Calculations on a surface O atom (bonded to H and 2 La, and to Hf of the adsorbate; 0.2 Å above the adsorbate-free surface's top heavy atom) beside the adsorbed product of the step O-Hf(NEtMe)3* + H2O → O-Hf(NEtMe)2(OH)* + HNEtMe (earlier: Hf(NEtMe)4 binds at O-H and loses NEtMe as HNEtMe) on hydroxylated hexagonal La2O3(0001) (10.0 OH/nm²) (at a coverage of 0.83/nm²) with PBEsol ΔSCF on r2SCAN+rVV10 geometries (remark: its lab check passed, but had no case like this; one of several forms of this termination; the surface is metastable, as it has a lower form; the product may have lower forms; a little less sure, as it converged slowly) yield a core-level O 1s binding energy (from the vacuum level of the adsorbate-free surface, calibrated to one measured line) of 535.06 eV.
With HSE06 ΔSCF on r2SCAN+rVV10 geometries, we obtain for a surface O atom (bonded to 2 H and In; donating an H bond to O; 0.5 Å above the adsorbate-free surface's top heavy atom) beside reacted acetylacetone (enol) (split into C5H7O2 (on In) and H (on O)) on In2O3(111) (bixbyite, hydroxylated, bridging OH: 3.4 nm⁻²) (at a coverage of 0.56/nm²) (remark: other products may be lower) a core-level O 1s binding energy (from the vacuum level of the adsorbate-free surface, calibrated to one measured line) of 537.77 eV and a core-level O 1s binding-energy shift (relative to the substrate's own line) of 3.95 eV.
With r2SCAN ΔSCF on r2SCAN+rVV10 geometries, we obtain for a surface O atom (bonded to 2 Hf, and to Hf of the adsorbate; 0.2 Å below the adsorbate-free surface's top heavy atom) beside reacted Hf(NMe2)4 (turned into C8H25HfN4 (with H from the slab, on N and O)) on aminated monoclinic HfO2(001) with 3.8 × 10¹⁴ cm⁻² bridging NH2 and 3.8 × 10¹⁴ cm⁻² bridging OH (at a coverage of 0.95/nm²) (remark: its lab check passed, but had no case like this; the surface is metastable, as it has a lower form; other products may be lower) a core-level O 1s binding energy (from the vacuum level of the adsorbate-free surface, calibrated to one measured line) of 534.23 eV, a core-level O 1s binding-energy shift (relative to the substrate's own line) of -0.48 eV, an initial-state part of the O 1s shift (relative to the substrate's own line) of -0.42 eV and a final-state (screening) part of the O 1s shift (relative to the substrate's own line) of -0.06 eV.
Calculations on an O atom (bonded to H and O; donating an H bond to O) of intact adsorbed H2O2 on surface-hydroxylated m-ZrO2(-111) (4.5 OH_br/nm²) (at a coverage of 0.75/nm²) with HSE06 ΔSCF on r2SCAN+rVV10 geometries (remark: its lab check passed, but had no case like this; at best metastable, as a reacted form is lower; a bond of the surface opens; less sure, as electrons probably drifted into a level that the hole pulls down) yield a core-level O 1s binding energy (from the vacuum level of the adsorbate-free surface, calibrated to one measured line) of 537.97 eV and a core-level O 1s binding-energy shift (relative to the substrate's own line) of 3.33 eV.
Calculations on an O atom (in C13H17O4Zr; bonded to C and Zr; accepting 2 H bonds from O) of the adsorbed product of the step O-Zr(MeCp)2(OMe)* + O3 → O-Zr(MeCp)(OMe)(MeCpO3)* (earlier: Zr(MeCp)2Me(OMe) binds at O-H and loses Me as CH4) on OH-terminated α-cristobalite SiO2(101) bearing 4.9 single Si–OH groups per square nanometer (at a coverage of 0.61/nm²) with HSE06 ΔSCF on r2SCAN+rVV10 geometries (remark: its lab check passed, but had no case like this; the product may have lower forms) yield a core-level O 1s binding energy (from the vacuum level of the adsorbate-free surface, calibrated to one measured line) of 537.73 eV and a core-level O 1s binding-energy shift (relative to the substrate's own line) of -0.22 eV.
Calculations on an O atom (bonded to C, and to Ti of the surface) of intact adsorbed butanal on TiO2(001) (anatase, hydroxylated, terminal OH at 4.7 nm⁻²) (at a coverage of 0.78/nm²) with PBEsol ΔSCF on r2SCAN+rVV10 geometries (remark: the real surface's full reconstruction is left out; at best metastable, as a reacted form is lower; a bond of the surface opens) yield a core-level O 1s binding energy (from the vacuum level of the adsorbate-free surface, calibrated to one measured line) of 536.99 eV and a core-level O 1s binding-energy shift (relative to the substrate's own line) of 1.30 eV.
Calculations on a surface O atom (bonded to 4 Zn; 0.2 Å below the adsorbate-free surface's top heavy atom; one of 2 alike) beside reacted MoO2Cl2 (split into ClMoO2 (on O and Zn) and Cl (on Zn)) on adsorbate-free wurtzite-type ZnO(10-10) (at a coverage of 0.75/nm²) with PBEsol ΔSCF on r2SCAN+rVV10 geometries (remark: its lab check passed, but had no case like this; other products may be lower) yield a core-level O 1s binding energy (from the vacuum level of the adsorbate-free surface, calibrated to one measured line) of 535.15 eV and a core-level O 1s binding-energy shift (relative to the substrate's own line) of -0.46 eV.
Calculations on a surface O atom (bonded to 2 Al, and to Zn of the adsorbate; level with the adsorbate-free surface's top heavy atom; one of 2 alike) beside the adsorbed product of the step O-H* + O-ZnEt* → (O)2Zn* + C2H6 (earlier: ZnEt2 binds at O-H and loses Et as C2H6) on hydroxylated α-Al2O3(0001) (15.3 bridging OH/nm²) (at a coverage of 0.73/nm²) with HSE06 ΔSCF on r2SCAN+rVV10 geometries (remark: its lab check passed, but had no case like this; the product may have lower forms) yield a core-level O 1s binding energy (from the vacuum level of the adsorbate-free surface, calibrated to one measured line) of 533.66 eV and a core-level O 1s binding-energy shift (relative to the substrate's own line) of -0.49 eV.